Relaxed structures from a DFT study of these cases:
- C on Si's site with added H near the interface of SiO2 on Si0.75Ge0.25(001) strained to Si
- C on Si's site near the interface of SiO2 on Si0.75Ge0.25(001) strained to Si

They can include metastable forms and reference structures, such as a clean host or a free molecule. Learned potentials proposed many of the starting structures, and made any amorphous part.

A periodic cell (CGe20H7O69Si112, net moment 1 μB), relaxed in r2SCAN:
209
Lattice="10.8886 0 0 0 10.8886 0 0.5327 0.1803 30.2467" pbc="T T T"
O 2.842 8.193 0.16
O 8.352 2.711 0.267
Si 1.684 7.1 0.608
Si 3.959 9.319 0.64
Si 1.311 1.275 0.719
Si 4.443 4.12 0.659
Si 7.274 1.568 0.779
Si 7.492 7.371 0.773
Si 9.176 9.101 0.765
Si 9.471 3.775 0.857
Si 2.847 5.416 1.857
Si 5.616 8.202 1.942
Si 2.855 0.035 1.984
Si 8.363 5.524 1.989
Si 0.132 8.202 1.983
Si 5.719 2.773 2.076
Si 8.324 10.849 2.104
Si 0.082 2.601 2.188
Si 4.253 1.397 3.336
Si 1.544 4.062 3.324
Si 4.246 6.774 3.264
Si 7.045 4.149 3.415
Si 9.747 6.801 3.397
Si 1.509 9.547 3.358
Si 6.891 9.542 3.414
Si 9.652 1.271 3.528
Si 2.92 2.756 4.72
Si 2.918 8.167 4.66
Si 8.341 8.187 4.722
Si 8.36 2.752 4.79
Ge 0.194 5.4 4.773
Ge 5.579 5.449 4.751
Ge 0.166 10.817 4.849
Ge 5.554 10.905 4.796
Ge 1.597 6.822 6.139
Si 4.205 9.491 6.145
Ge 1.567 1.386 6.156
Ge 6.983 1.402 6.18
Si 9.72 4.043 6.19
Si 4.245 4.073 6.16
Ge 6.996 6.834 6.156
Si 9.656 9.478 6.202
Si 5.605 2.751 7.55
Si 8.362 5.418 7.522
Si 0.168 8.143 7.525
Si 5.598 8.192 7.536
Si 2.896 10.865 7.53
Si 0.182 2.708 7.574
Si 2.94 5.441 7.553
Si 8.348 10.894 7.562
Si 4.24 1.374 8.864
Si 1.579 4.058 8.89
Si 7.019 4.065 8.9
Si 4.287 6.817 8.931
Si 9.709 6.782 8.877
Si 1.535 9.496 8.877
Si 6.969 9.54 8.897
Si 9.698 1.362 8.956
Si 8.349 8.159 10.205
Si 2.95 2.732 10.267
Si 8.365 2.762 10.33
Ge 0.186 5.397 10.255
Ge 5.682 5.426 10.307
Si 2.906 8.187 10.267
Ge 11.056 10.814 10.307
Ge 5.578 10.918 10.272
Ge 1.594 1.348 11.653
Ge 6.95 1.411 11.717
Si 4.307 4.058 11.68
Si 9.729 4.112 11.733
Ge 1.575 6.78 11.669
Ge 7.101 6.816 11.727
Si 9.667 9.404 11.663
Si 4.22 9.553 11.663
Si 11.094 2.696 13.003
Si 2.99 5.416 13.035
Si 5.603 8.197 12.956
Si 8.272 10.771 12.962
Si 10.928 7.946 13.058
Si 2.897 10.87 13.106
Si 5.643 2.834 13.174
Si 8.618 5.622 13.209
Si 9.631 1.286 14.194
C 9.85 6.822 14.207
Si 1.594 4.058 14.337
Si 1.417 9.401 14.298
Si 4.298 6.894 14.369
Si 7.01 9.364 14.383
Si 4.258 1.387 14.527
Si 7.107 4.256 14.523
Si 8.703 7.916 15.367
Ge 11.035 5.581 15.487
Si 10.898 10.761 15.545
Si 8.406 2.644 15.664
Si 2.837 8.186 15.696
Ge 5.667 10.821 15.836
Si 3.044 2.941 15.909
Ge 5.781 5.794 15.892
H 8.254 6.765 16.185
O 0.984 0.932 16.32
Si 10.09 3.784 16.8
Si 9.429 9.604 16.933
Si 4.201 4.577 17.047
Si 1.768 6.575 17.011
Si 7.334 1.1 17.081
Si 3.965 9.678 17.068
Si 0.764 2.122 17.399
O 2.318 2.623 17.409
O 2.929 5.529 17.524
O 8.335 10.731 17.47
H 3.035 10.7 17.621
Ge 6.712 7.193 17.74
H 9.62 4.233 18.12
O 5.006 3.928 18.317
O 9.966 8.88 18.297
O 6.831 1.953 18.39
O 1.016 7.082 18.363
O 11.06 1.419 18.736
Si 5.164 8.646 18.741
Si 6.305 3.331 19.079
Si 10.567 7.604 19.099
O 7.522 4.412 19.183
O 9.489 6.389 19.178
Si 7.923 5.982 19.443
O 5.83 9.896 19.583
O 4.469 7.675 19.869
Si 10.839 1.303 20.331
O 5.808 2.999 20.568
O 10.991 8.135 20.567
O 9.258 1.237 20.739
O 0.609 10.788 20.843
O 0.626 2.617 20.953
O 7.74 6.289 21.037
O 4.522 0.772 21.146
Si 5.567 10.435 21.091
O 3.219 3.032 21.219
Si 4.648 2.352 21.48
Si 4.466 7.715 21.491
Si 10.864 9.444 21.509
O 1.532 4.993 21.696
O 6.972 10.974 21.657
Si 1.75 3.371 21.823
O 9.281 9.722 21.768
Si 8.55 0.278 21.853
O 2.957 7.333 21.909
O 4.932 9.206 21.948
O 5.464 6.649 22.178
Si 6.962 6.106 22.445
Si 2.246 6.088 22.652
O 6.951 4.545 22.887
O 0.716 9.16 22.912
O 5.138 2.576 23.008
O 8.772 0.921 23.314
O 1.542 2.816 23.324
O 3.406 5.254 23.412
O 7.621 6.97 23.648
O 1.218 6.697 23.735
Si 6.168 3.497 23.848
H 2.006 3.221 24.064
Si 0.584 8.128 24.148
O 9.926 7.874 24.467
Si 8.081 1.191 24.744
O 7.173 2.529 24.658
O 5.329 4.37 24.925
Si 3.902 5.115 24.932
Si 8.541 7.246 24.953
O 7.176 10.784 25.159
O 1.313 8.734 25.44
O 2.751 4.177 25.588
O 4.027 6.574 25.597
O 8.78 5.841 25.741
O 9.287 1.454 25.788
O 7.891 8.34 25.963
O 5.387 8.86 25.994
H 2.835 10.641 26.093
Si 6.848 9.561 26.182
O 0.737 2.69 26.431
Si 2.104 9.489 26.63
Si 4.49 7.684 26.683
Si 10.125 2.256 26.906
Si 2.015 3.566 26.888
O 9.336 3.64 27.237
Si 8.963 5.223 27.229
O 3.166 8.414 27.266
O 3.092 2.627 27.64
O 5.248 4.191 27.673
O 1.048 10.011 27.741
O 6.921 10.209 27.67
O 1.611 4.813 27.819
O 5.338 6.873 27.814
O 5.377 1.48 27.982
O 7.567 5.416 28.012
O 10.161 6.054 27.969
O 10.306 1.222 28.148
Si 4.56 2.844 28.28
Si 5.995 5.483 28.341
Si 6.154 0.265 28.737
Si 0.574 5.555 28.807
Si 11.013 10.798 28.807
O 9.931 9.759 29.433
O 1.385 6.753 29.528
O 5.1 10.226 29.547
H 7.757 7.307 29.583
O 7.225 0.96 29.718
O 4.451 3.126 29.872
O 10.937 4.464 29.867
H 2.38 2.417 30.003
O 5.794 5.377 29.953
O 0.992 0.358 30.091

A periodic cell (CGe20H7O69Si112, net moment 1 μB), relaxed in r2SCAN:
209
Lattice="10.8886 0 0 0 10.8886 0 0.5327 0.1803 30.2467" pbc="T T T"
O 2.812 8.201 0.165
O 8.322 2.715 0.259
Si 4.41 4.11 0.632
Si 1.66 7.1 0.611
Si 3.938 9.321 0.639
Si 1.287 1.281 0.716
Si 7.248 1.564 0.769
Si 9.44 3.781 0.85
Si 7.456 7.381 0.778
Si 9.149 9.106 0.763
Si 2.818 5.412 1.852
Si 2.826 0.041 1.985
Si 8.323 5.527 1.988
Si 0.096 8.199 1.987
Si 5.579 8.207 1.955
Si 5.679 2.768 2.063
Si 8.287 10.853 2.107
Si 0.043 2.603 2.186
Si 4.209 1.408 3.344
Si 1.498 4.071 3.326
Si 4.2 6.778 3.271
Si 6.994 4.153 3.411
Si 9.695 6.81 3.407
Si 1.466 9.556 3.36
Si 6.842 9.56 3.421
Si 9.606 1.282 3.533
Si 2.867 2.766 4.73
Si 2.865 8.173 4.671
Si 8.28 8.201 4.731
Ge 5.501 0.028 4.814
Si 8.306 2.761 4.797
Ge 0.142 5.406 4.784
Ge 5.528 5.453 4.757
Ge 0.115 10.825 4.856
Ge 1.504 1.402 6.169
Ge 6.924 1.422 6.199
Si 4.183 4.09 6.173
Si 9.657 4.055 6.206
Ge 1.535 6.837 6.156
Ge 6.925 6.854 6.167
Si 4.14 9.504 6.164
Si 9.59 9.495 6.211
Si 8.298 5.447 7.53
Si 10.977 8.156 7.536
Si 11.003 2.715 7.599
Si 5.542 2.776 7.569
Si 2.874 5.454 7.576
Si 5.519 8.2 7.565
Si 2.821 10.876 7.551
Si 8.282 10.908 7.585
Si 4.171 1.392 8.872
Si 1.507 4.074 8.915
Si 6.945 4.118 8.913
Si 9.64 6.799 8.905
Si 1.429 9.517 8.896
Si 6.903 9.543 8.919
Si 9.62 1.378 8.993
Si 4.189 6.841 8.976
Si 8.281 8.168 10.247
Si 2.877 2.742 10.283
Si 8.294 2.823 10.335
Ge 10.998 5.411 10.291
Si 2.761 8.201 10.299
Ge 5.503 10.927 10.273
Ge 5.611 5.467 10.35
Ge 10.958 10.812 10.367
Si 4.099 9.579 11.638
Ge 1.511 1.367 11.676
Ge 6.871 1.463 11.677
Si 4.224 4.082 11.693
Si 9.654 4.145 11.784
Ge 1.434 6.799 11.762
Ge 7.04 6.853 11.799
Si 9.564 9.393 11.756
Si 5.477 8.254 12.93
Si 8.198 10.88 12.947
Si 11.032 2.722 13.038
Si 2.918 5.438 13.06
Si 2.806 10.881 13.126
Si 5.553 2.828 13.165
Si 10.759 7.919 13.231
Si 8.527 5.616 13.307
Si 9.588 1.303 14.245
Si 6.621 9.762 14.233
Si 1.354 9.384 14.338
Si 1.537 4.081 14.376
Si 4.263 6.908 14.367
Si 4.119 1.466 14.536
Si 7.025 4.194 14.519
C 9.707 6.747 14.464
H 7.629 8.632 14.951
Ge 11 5.542 15.606
Si 10.894 10.783 15.579
Si 8.364 2.65 15.709
Si 2.816 8.181 15.704
Ge 5.768 5.771 15.837
Si 8.766 7.796 15.799
Ge 5.494 0.099 15.905
Si 2.987 3.016 15.92
O 1.039 0.955 16.277
Si 10.068 3.735 16.875
Si 9.497 9.657 17.049
Si 7.298 1.099 17.109
Si 4.199 4.612 17.055
Si 1.774 6.596 17.054
Si 4.008 9.574 17.115
Si 0.776 2.098 17.401
O 2.305 2.658 17.435
Ge 7.113 7.092 17.437
O 8.274 10.698 17.463
O 2.953 5.573 17.581
H 3.096 10.429 17.93
H 9.669 4.139 18.232
O 5.052 3.949 18.285
O 6.833 1.937 18.441
O 1.081 7.202 18.395
Si 5.512 8.548 18.55
O 9.992 8.983 18.466
O 11.092 1.321 18.706
Si 6.336 3.353 19.072
O 7.583 4.397 19.154
O 9.615 6.401 19.239
Si 10.64 7.663 19.18
Si 8.04 5.955 19.385
O 6.028 9.861 19.416
O 4.941 7.489 19.688
Si 10.876 1.283 20.306
O 5.824 3.091 20.566
O 9.296 1.217 20.709
O 11.088 8.141 20.66
O 0.651 2.63 20.869
Si 5.658 10.409 20.904
O 0.672 10.807 20.876
O 4.641 0.773 20.95
O 7.764 6.264 20.968
O 3.241 2.954 21.217
Si 4.633 7.64 21.285
Si 4.7 2.323 21.427
O 1.595 4.978 21.596
O 3.099 7.223 21.58
Si 10.932 9.475 21.564
O 7.022 10.917 21.584
O 4.944 9.182 21.693
Si 8.584 0.267 21.827
Si 1.77 3.359 21.767
O 9.344 9.726 21.797
O 5.554 6.675 22.186
Si 7.037 6.082 22.407
Si 2.359 6.098 22.48
O 6.979 4.526 22.868
O 5.201 2.499 22.961
O 0.767 9.25 22.983
O 8.755 0.947 23.276
O 1.5 2.844 23.272
O 3.474 5.271 23.317
O 1.385 6.781 23.564
O 7.739 6.938 23.59
Si 6.183 3.469 23.814
H 1.938 3.263 24.021
Si 0.681 8.117 24.133
O 10.047 7.754 24.461
Si 8.095 1.197 24.723
O 7.187 2.534 24.664
O 5.304 4.324 24.874
Si 3.907 5.123 24.858
Si 8.615 7.216 24.924
O 7.202 10.787 25.147
O 2.716 4.236 25.524
O 4.06 6.571 25.544
O 1.386 8.657 25.465
O 9.32 1.45 25.748
O 8.766 5.816 25.741
O 7.974 8.357 25.893
O 5.451 8.821 25.95
H 2.84 10.624 26.113
Si 6.897 9.545 26.153
O 0.758 2.698 26.392
Si 4.543 7.659 26.644
Si 2.146 9.45 26.652
Si 2.034 3.582 26.839
Si 10.155 2.242 26.875
O 9.358 3.616 27.227
Si 8.983 5.199 27.224
O 3.242 8.399 27.268
O 3.132 2.637 27.55
O 5.313 4.154 27.646
O 6.932 10.178 27.653
O 1.635 4.787 27.83
O 5.39 6.836 27.764
O 1.074 9.947 27.763
O 10.193 6.039 27.932
O 5.374 1.446 27.967
O 7.61 5.39 28.048
O 10.349 1.191 28.101
Si 4.58 2.827 28.24
Si 6.028 5.454 28.328
Si 6.159 0.234 28.721
Si 0.585 5.54 28.798
Si 11.028 10.771 28.797
O 9.923 9.76 29.431
O 1.383 6.746 29.521
O 5.106 10.202 29.543
H 7.707 7.325 29.589
O 7.223 0.944 29.703
O 4.425 3.126 29.828
O 10.913 4.47 29.863
O 5.774 5.367 29.935
H 2.354 2.429 30.001
O 0.993 0.351 30.083

A periodic cell (CGe20H7O69Si112, net moment 1 μB), relaxed in r2SCAN:
209
Lattice="10.8886 0 0 0 10.8886 0 0.5327 0.1803 30.2467" pbc="T T T"
O 2.828 8.205 0.153
O 8.337 2.721 0.255
Si 4.417 4.12 0.634
Si 1.668 7.109 0.592
Si 3.949 9.326 0.632
Si 1.294 1.29 0.71
Si 7.261 1.572 0.762
Si 9.451 3.791 0.844
Si 7.468 7.386 0.769
Si 9.158 9.112 0.752
Si 2.826 5.423 1.843
Si 5.595 8.213 1.948
Si 2.839 0.049 1.973
Si 8.337 5.537 1.984
Si 0.112 8.212 1.968
Si 5.696 2.778 2.054
Si 8.305 10.86 2.096
Si 0.06 2.618 2.18
Si 4.228 1.415 3.329
Si 1.517 4.082 3.32
Si 4.217 6.783 3.26
Si 1.484 9.562 3.346
Si 7.01 4.159 3.403
Si 9.722 6.824 3.388
Si 6.867 9.564 3.413
Si 9.625 1.288 3.522
Si 2.893 2.776 4.716
Ge 5.546 5.458 4.748
Si 2.886 8.182 4.655
Si 8.317 8.209 4.721
Ge 5.527 0.038 4.794
Si 8.325 2.767 4.785
Ge 0.164 5.427 4.768
Ge 0.137 10.832 4.842
Ge 1.531 1.409 6.149
Ge 1.564 6.846 6.146
Ge 6.966 6.849 6.143
Si 4.172 9.51 6.138
Ge 6.946 1.426 6.188
Si 4.208 4.092 6.169
Si 9.676 4.077 6.177
Si 9.624 9.505 6.21
Si 8.317 5.439 7.528
Si 5.57 8.207 7.519
Si 11.018 8.165 7.536
Si 2.862 10.887 7.523
Si 0.141 2.747 7.552
Si 5.568 2.775 7.566
Si 2.902 5.463 7.568
Si 8.311 10.921 7.576
Si 4.197 1.391 8.871
Si 9.648 1.437 8.945
Si 1.522 4.08 8.897
Si 6.97 4.101 8.928
Si 4.269 6.841 8.93
Si 9.664 6.801 8.886
Si 1.496 9.53 8.878
Si 6.928 9.544 8.897
Si 2.893 8.222 10.247
Si 8.301 8.166 10.223
Si 2.894 2.752 10.267
Ge 11.005 5.405 10.278
Ge 5.539 10.922 10.267
Ge 11.019 10.897 10.269
Si 8.32 2.817 10.368
Ge 5.638 5.459 10.356
Ge 1.559 6.793 11.619
Si 9.605 9.51 11.597
Ge 1.542 1.386 11.677
Ge 6.902 1.417 11.711
Si 4.225 4.074 11.698
Si 4.179 9.577 11.68
Si 9.667 4.168 11.819
Ge 7.068 6.846 11.797
Si 11.002 8.159 12.858
Si 11.033 2.716 13.044
Si 5.554 8.231 12.994
Si 8.227 10.803 12.983
Si 2.898 5.432 13.063
Si 2.849 10.896 13.121
Si 5.52 2.763 13.154
Si 8.431 5.551 13.363
Si 9.598 1.283 14.241
Si 1.397 9.412 14.289
Si 1.475 4.107 14.398
Si 4.252 6.883 14.365
Si 6.944 9.432 14.423
Si 4.168 1.396 14.542
Si 6.936 4.108 14.496
C 9.128 6.317 15.052
Si 10.872 10.723 15.56
Si 8.354 2.623 15.7
H 8.528 5.679 15.72
Si 8.358 7.994 15.737
Si 2.78 8.153 15.684
Ge 10.9 5.472 15.756
Si 2.976 2.966 15.916
Ge 5.721 5.726 15.854
Ge 5.583 10.859 15.863
O 1.048 0.835 16.306
Si 10.069 3.589 16.975
Si 9.414 9.647 17.031
Si 7.279 1.1 17.116
Si 4.144 4.581 17.062
Si 1.722 6.582 17.07
Si 3.937 9.603 17.078
Si 0.792 1.971 17.433
O 2.301 2.584 17.423
Ge 6.907 7.198 17.492
O 8.309 10.771 17.546
O 2.898 5.547 17.569
H 3.029 10.563 17.763
O 4.958 3.939 18.325
H 9.629 3.927 18.343
O 6.782 1.969 18.415
O 1.068 7.191 18.429
O 9.969 8.935 18.402
Si 5.309 8.563 18.608
O 11.177 1.201 18.763
Si 6.278 3.37 19.068
O 7.495 4.454 19.104
O 9.55 6.385 19.161
Si 10.592 7.639 19.162
Si 7.962 6.005 19.355
O 5.907 9.85 19.459
O 4.722 7.527 19.75
Si 10.895 1.218 20.349
O 5.819 3.08 20.576
O 9.303 1.159 20.707
O 10.993 8.104 20.658
O 0.646 2.579 20.908
O 7.722 6.3 20.95
O 4.612 0.775 21.022
Si 5.611 10.399 20.96
O 0.669 10.748 20.953
O 3.236 2.969 21.23
Si 4.537 7.656 21.361
Si 4.691 2.335 21.454
O 1.559 4.952 21.64
Si 10.9 9.415 21.603
O 7.009 10.889 21.582
O 3.013 7.252 21.716
Si 8.569 0.242 21.839
Si 1.76 3.333 21.795
O 4.909 9.182 21.78
O 9.322 9.697 21.864
O 5.5 6.656 22.18
Si 6.998 6.097 22.391
Si 2.307 6.061 22.552
O 6.976 4.538 22.851
O 5.195 2.526 22.984
O 0.767 9.145 22.996
O 8.732 0.962 23.269
O 1.515 2.806 23.3
O 3.458 5.239 23.341
O 7.686 6.953 23.586
O 1.324 6.681 23.668
Si 6.193 3.493 23.82
H 1.965 3.225 24.041
Si 0.644 8.054 24.178
O 9.995 7.744 24.472
Si 8.089 1.208 24.723
O 7.195 2.556 24.67
O 5.333 4.36 24.886
Si 3.915 5.121 24.877
Si 8.562 7.211 24.923
O 7.19 10.799 25.145
O 2.744 4.213 25.548
O 4.048 6.58 25.545
O 1.335 8.614 25.509
O 9.321 1.448 25.743
O 8.716 5.809 25.737
O 7.934 8.354 25.896
O 5.423 8.845 25.953
Si 6.876 9.558 26.149
H 2.815 10.592 26.063
O 0.756 2.701 26.396
Si 4.532 7.669 26.645
Si 2.128 9.438 26.651
Si 10.151 2.245 26.871
Si 2.035 3.577 26.852
O 9.349 3.617 27.218
Si 8.968 5.198 27.217
O 3.23 8.399 27.277
O 3.12 2.628 27.579
O 5.293 4.166 27.649
O 6.931 10.19 27.649
O 1.635 4.795 27.826
O 5.393 6.846 27.757
O 1.085 9.971 27.771
O 10.187 6.04 27.909
O 5.38 1.459 27.967
O 10.341 1.2 28.102
O 7.604 5.383 28.058
Si 4.575 2.832 28.249
Si 6.02 5.462 28.327
Si 6.165 0.247 28.718
Si 0.581 5.553 28.784
Si 11.025 10.784 28.798
O 9.923 9.763 29.419
O 1.381 6.761 29.505
O 5.114 10.213 29.539
H 7.722 7.326 29.581
O 7.234 0.954 29.697
O 4.433 3.127 29.838
O 10.914 4.487 29.854
O 5.767 5.382 29.933
H 2.355 2.427 29.982
O 0.975 0.364 30.094

A periodic cell (CGe20H7O69Si112, charge -1), relaxed in r2SCAN:
209
Lattice="10.8886 0 0 0 10.8886 0 0.5327 0.1803 30.2467" pbc="T T T"
O 8.317 2.67 0.243
O 2.803 8.169 0.158
Si 4.398 4.093 0.636
Si 1.651 7.072 0.616
Si 3.925 9.291 0.634
Si 1.276 1.254 0.718
Si 9.132 9.078 0.748
Si 7.236 1.534 0.772
Si 9.431 3.742 0.832
Si 7.44 7.353 0.755
Si 2.806 5.384 1.858
Si 5.568 8.173 1.945
Si 8.302 5.487 1.952
Si 0.078 8.168 1.978
Si 2.812 10.896 1.977
Si 5.665 2.737 2.057
Si 8.275 10.817 2.105
Si 10.919 2.574 2.182
Si 4.197 1.369 3.334
Si 1.485 4.035 3.325
Si 4.193 6.747 3.271
Si 6.986 4.119 3.399
Si 9.67 6.757 3.374
Si 1.454 9.522 3.353
Si 6.835 9.514 3.417
Si 9.599 1.244 3.528
Si 2.851 2.719 4.721
Si 2.85 8.137 4.666
Si 8.268 8.133 4.716
Si 8.291 2.719 4.788
Ge 0.106 5.364 4.765
Ge 5.519 5.41 4.753
Ge 5.485 10.87 4.799
Ge 0.105 10.783 4.854
Ge 1.496 6.798 6.123
Ge 1.495 1.359 6.174
Ge 6.911 1.367 6.181
Si 4.166 4.042 6.159
Si 9.637 4.011 6.204
Ge 6.911 6.803 6.174
Si 9.591 9.415 6.182
Si 4.131 9.463 6.162
Si 5.524 2.718 7.549
Si 2.819 5.405 7.525
Si 8.284 5.394 7.542
Si 10.983 8.114 7.547
Si 8.267 10.809 7.525
Si 10.979 2.666 7.597
Si 5.496 8.148 7.568
Si 2.817 10.833 7.558
Si 9.603 1.249 8.919
Si 4.165 1.347 8.884
Si 1.479 4.045 8.909
Si 6.92 4.039 8.901
Si 4.103 6.787 8.924
Si 9.636 6.756 8.907
Si 1.452 9.473 8.926
Si 6.904 9.487 8.913
Si 8.275 2.653 10.243
Ge 5.505 5.404 10.249
Si 2.853 2.71 10.275
Ge 10.979 5.373 10.312
Si 8.28 8.121 10.257
Ge 5.508 10.87 10.277
Si 2.772 8.152 10.356
Ge 10.959 10.771 10.368
Si 9.59 3.968 11.631
Ge 6.926 6.743 11.643
Ge 1.507 1.352 11.695
Ge 6.86 1.393 11.709
Si 4.189 4.045 11.693
Si 4.168 9.526 11.705
Ge 1.387 6.787 11.818
Si 9.581 9.36 11.772
Si 8.281 5.318 12.913
Si 11.02 2.743 13.041
Si 5.61 8.207 12.995
Si 8.224 10.822 12.984
Si 2.916 5.441 13.073
Si 2.857 10.889 13.131
Si 5.5 2.762 13.171
Si 10.836 8.032 13.335
Si 9.612 1.29 14.244
H 9.277 6.47 14.279
Si 6.979 4.129 14.405
Si 1.485 4.165 14.41
Si 4.295 6.894 14.376
Si 7.007 9.448 14.438
Si 1.45 9.474 14.368
Si 4.158 1.41 14.574
C 9.94 7.17 14.854
Si 10.954 10.836 15.623
Si 8.389 2.704 15.655
Si 2.881 8.219 15.715
Ge 5.839 5.745 15.809
Ge 11.07 5.707 15.765
Si 8.594 8.218 15.775
Si 2.997 3.049 15.942
Ge 5.667 10.914 15.869
O 1.053 1.083 16.276
Si 10.048 3.835 16.871
Si 7.351 1.213 17.131
Si 4.243 4.658 17.062
Si 1.87 6.668 17.135
Si 4.072 9.633 17.101
Si 9.499 9.835 17.138
Si 0.768 2.205 17.411
Ge 7.113 7.192 17.41
O 2.299 2.764 17.472
O 3.065 5.665 17.641
O 8.41 10.958 17.667
H 3.157 10.55 17.843
H 9.578 4.136 18.233
O 5.036 4.024 18.343
O 6.821 2.051 18.435
O 1.172 7.289 18.476
O 10.049 9.045 18.482
Si 5.502 8.581 18.566
O 11.104 1.394 18.711
Si 6.34 3.449 19.092
O 7.572 4.509 19.174
O 9.656 6.469 19.232
Si 10.689 7.731 19.196
Si 8.067 6.06 19.369
O 6.047 9.886 19.442
O 4.941 7.532 19.725
Si 10.884 1.343 20.305
O 5.856 3.149 20.594
O 9.307 1.285 20.727
O 11.096 8.191 20.698
O 0.663 2.686 20.876
Si 5.67 10.456 20.913
O 0.673 10.866 20.888
O 4.652 0.824 20.956
O 7.792 6.355 20.967
O 3.26 3.007 21.221
Si 4.651 7.694 21.314
Si 4.72 2.375 21.428
O 1.612 5.032 21.592
O 3.117 7.287 21.623
Si 10.934 9.534 21.577
O 7.026 10.986 21.595
O 4.964 9.236 21.726
Si 8.589 0.326 21.829
Si 1.788 3.412 21.763
O 9.344 9.784 21.802
O 5.574 6.723 22.214
Si 7.065 6.136 22.399
Si 2.366 6.147 22.487
O 7.006 4.577 22.869
O 5.21 2.55 22.969
O 0.756 9.311 23.007
O 8.758 0.987 23.289
O 1.515 2.899 23.27
O 3.47 5.308 23.328
O 1.379 6.824 23.564
O 7.777 6.979 23.589
Si 6.201 3.521 23.81
H 1.974 3.303 24.014
Si 0.694 8.165 24.142
O 10.07 7.797 24.512
Si 8.081 1.222 24.727
O 7.191 2.574 24.67
O 5.325 4.379 24.872
Si 3.908 5.144 24.863
Si 8.631 7.247 24.934
O 7.177 10.812 25.141
O 2.732 4.226 25.518
O 1.432 8.697 25.46
O 4.03 6.584 25.567
O 8.769 5.842 25.748
O 9.299 1.447 25.766
O 7.972 8.385 25.894
O 5.445 8.822 25.945
Si 6.884 9.562 26.144
H 2.863 10.659 26.165
O 0.751 2.69 26.374
Si 4.538 7.668 26.658
Si 2.162 9.475 26.672
Si 2.026 3.576 26.823
Si 10.151 2.243 26.876
O 9.362 3.625 27.216
Si 8.975 5.205 27.224
O 3.25 8.42 27.293
O 3.115 2.629 27.545
O 5.291 4.148 27.642
O 6.916 10.185 27.645
O 1.613 4.786 27.8
O 5.387 6.833 27.768
O 1.064 9.95 27.765
O 5.353 1.438 27.971
O 7.593 5.372 28.036
O 10.175 6.04 27.951
O 10.349 1.196 28.105
Si 4.559 2.821 28.241
Si 6.014 5.443 28.328
Si 6.136 0.223 28.723
Si 0.573 5.518 28.797
Si 11.009 10.764 28.8
O 9.9 9.747 29.414
O 1.38 6.713 29.522
O 5.086 10.177 29.53
H 7.684 7.317 29.565
O 7.203 0.921 29.704
O 4.4 3.12 29.824
O 10.91 4.424 29.84
O 5.763 5.348 29.933
H 2.338 2.386 29.984
O 0.965 0.326 30.095
